formula  space group  case  theory  remark  result  experiment
rhombohedral PbSi7C3Ge5  R3m, #160  -  r2SCAN  -  density 4.606 g/cm³; avg. NN distance rNN 2.143 Å; lattice constant a 3.704 Å; lattice constant c 73.09 Å; avg. NN distance at the Pb site (3 neighbors) 2.297 Å  -
orthorhombic Co2PtIr2Al3  Pmm2, #25  -  PBEsol  -  density 12.45 g/cm³; avg. NN distance rNN 2.478 Å; lattice constant a 2.887 Å; b-axis lattice constant 4.255 Å; lattice constant c 8.453 Å; avg. NN distance at the Ir site (12 neighbors) 2.712 Å  -
orthorhombic CuInSbSe4  Imma, #74  -  r2SCAN  -  density 5.930 g/cm³; avg. NN distance rNN 2.518 Å; lattice constant a 7.771 Å; b-axis lattice constant 7.860 Å; lattice constant c 11.29 Å; first-shell ⟨d⟩ at the Se site 2.422 Å  -
tetragonal CFN  I4mm, #107  -  r2SCAN+D3(BJ)  doubtful  density 1.562 g/cm³; lattice constant a 4.230 Å; lattice constant c 5.348 Å  -
tetragonal Ni2CrS4  I-42m, #121  -  r2SCAN+rVV10  -  density 3.886 g/cm³; avg. NN distance rNN 2.139 Å; lattice constant a 5.157 Å; lattice constant c 9.566 Å; avg. NN distance at the Ni site (4 neighbors) 2.182 Å  -
Zn4NiMnGa2  P4/mmm  -  r2SCAN  not the ground state  density 7.535 g/cm³; avg. NN distance rNN 2.616 Å; lattice constant a 4.608 Å; lattice constant c 5.340 Å; avg. NN distance at the Mn site (10 neighbors) 2.683 Å  -
MgLi5  P-62m  -  r2SCAN  -  density 0.806 g/cm³; avg. NN distance rNN 3.043 Å; lattice constant a 5.285 Å; lattice constant c 5.028 Å; avg. NN distance at the Li site (12 neighbors) 3.059 Å  -
Mn5SeTe4  I-4m2  spins alternating (110) planes  PBEsol  -  density 5.209 g/cm³; avg. NN distance rNN 2.599 Å  -
orthorhombic HfNbLiCuSn4  Pmm2, #25  -  r2SCAN  -  density 8.732 g/cm³; avg. NN distance rNN 2.779 Å; lattice constant a 4.078 Å; b-axis lattice constant 4.086 Å; lattice constant c 9.321 Å; avg. NN distance at the Nb site (12 neighbors) 3.053 Å  -
cubic SiBr4  I-43m, #217  -  HSE06+D3  -  density 2.659 g/cm³; avg. NN distance rNN 2.189 Å; shortest Si–neighbor distance in the first coordination shell 2.189 Å; longest center-to-vertex distance in the Si coordination polyhedron 2.189 Å  SiBr4 (phase not stated): density = 3.292 g/cm³ (194 K, solid)
orthorhombic SrCaSnP2  Cmc2_1, #36  -  r2SCAN  -  density 3.792 g/cm³; avg. NN distance rNN 2.786 Å; lattice constant a 3.948 Å; b-axis lattice constant 16.79 Å; lattice constant c 8.145 Å; avg. NN distance at the Sn site (4 neighbors) 2.857 Å  -
monoclinic SnGeSe2  P2_1/m, #11  -  r2SCAN+rVV10  -  density 5.685 g/cm³; avg. NN distance rNN 2.621 Å  -
Nb8AlCo3Mo4  Pm-3m  -  r2SCAN  -  density 8.648 g/cm³; avg. NN distance rNN 2.723 Å; lattice constant a 6.346 Å; avg. NN distance at the Co site (8 neighbors) 2.731 Å  -
CaPdSn  P21/c  -  PBEsol  -  density 6.304 g/cm³; avg. NN distance rNN 2.722 Å; lattice constant a 6.294 Å; b-axis lattice constant 6.232 Å; lattice constant c 7.969 Å; conventional unit-cell parameter β 116.6 degrees  -
rhombohedral In3Al4P4As3  R3m, #160  -  r2SCAN  -  density 4.013 g/cm³; avg. NN distance rNN 2.456 Å; lattice constant a 4.050 Å; lattice constant c 70.00 Å; avg. NN distance at the As site (4 neighbors) 2.546 Å  -
In4SSeTe4  Cm  -  r2SCAN+D3(BJ)  -  density 6.126 g/cm³; avg. NN distance rNN 2.748 Å; lattice constant a 19.78 Å; b-axis lattice constant 4.094 Å; lattice constant c 7.277 Å; conventional unit-cell parameter β 96.10 degrees  -
trigonal TaSi4C5  P3m1, #156  -  r2SCAN  -  density 5.279 g/cm³; avg. NN distance rNN 1.913 Å; lattice constant a 3.129 Å; lattice constant c 13.11 Å; avg. NN distance at the Ta site (4 neighbors) 2.065 Å  -
Ni2SSe2  R-3m  -  rev-vdW-DF2  -  density 6.359 g/cm³; avg. NN distance rNN 2.369 Å; lattice constant a 3.464 Å; lattice constant c 23.18 Å; avg. NN distance at the Ni site (6 neighbors) 2.401 Å  -
C10H6O2  P-1  at 0.5 GPa  HSE06+D3  -  density 1.505 g/cm³; avg. NN distance rNN 1.177 Å; avg. NN distance at the O site (2 neighbors) 1.367 Å  -
cubic CoAl  P2_13, #198  -  r2SCAN  -  density 6.080 g/cm³; avg. NN distance rNN 2.357 Å; lattice constant a 4.544 Å; avg. NN distance at the Co site (7 neighbors) 2.436 Å  CoAl (B2, Pm-3m): density = 6.14 g/cm³ (from lattice parameters)
tetragonal Fe2Pd3Au  P4/mmm, #123  spins alternating (110) planes  PBEsol  -  density 12.32 g/cm³; avg. NN distance rNN 2.614 Å  -
trigonal Zr4Mo2C3  P3m1, #156  -  r2SCAN  -  density 7.090 g/cm³; avg. NN distance rNN 2.226 Å; lattice constant a 3.218 Å; lattice constant c 15.49 Å; avg. NN distance at the Zr site (3 neighbors) 2.287 Å  -
orthorhombic TiVNi8  Pmmm, #47  -  r2SCAN  -  density 8.489 g/cm³; avg. NN distance rNN 2.453 Å; lattice constant a 2.517 Å; b-axis lattice constant 3.528 Å; lattice constant c 12.52 Å; avg. NN distance at the Ti site (12 neighbors) 2.549 Å  -
rhombohedral In3Ga2P2Bi3  R3m, #160  -  r2SCAN  -  density 6.348 g/cm³; avg. NN distance rNN 2.657 Å; lattice constant a 4.403 Å; lattice constant c 54.83 Å; avg. NN distance at the Bi site (4 neighbors) 2.796 Å  -